Computed values

Nb5Ga intermetallic (#10) by r2SCAN → lowest optical phonon at the zone centre (negative if imaginary) 100.1 cm⁻¹
silver iron vanadium sulfide (Ag2FeVS4) (#38) by HSE06 (remark: not the ground state; doubtful) → calculated band gap 1.21 eV
GeSe2Zn (#160) by PBEsol0 → calculated smallest direct gap 2.295 eV
TaPt2Cu intermetallic (#47) by EV93 → density of states within about 0.2 eV of the Fermi level 0.462 states/eV per atom, mean Fermi velocity 5.928 10⁵ m/s
GaIn3S3Te (#6), (001) biaxial strain, ε = +1.5% by r2SCAN → static dielectric constant 15.2
LiInSeS (I212121) by r2SCAN+rVV10 (remark: doubtful: it includes the strain energy of another functional's geometry) → formation energy -1.10 eV per atom
NbV3C4 (Pmm2) by r2SCAN → density 5.085 g/cm³, mean distance to the nearest neighbour 1.964 Å, lattice constant a 3.246 Å, lattice constant b 6.490 Å, lattice constant c 4.554 Å, mean distance from the Nb site to its 4 nearest neighbours 2.072 Å
TiCu2 (Cmcm) by HSE06 → formation energy -0.06 eV per atom